## first intermediate in the aqueous cleavage of the Si-O bond of SiF3-OSi(OH)2F (a cluster model of SiO2) by water (helped by H3PO4), 3 further explicit waters, etchant at 1 mol/L, associative path; at this point: adduct
B3LYP-D4/C-PCM results
r(Si–O_leaving): 1.626 Å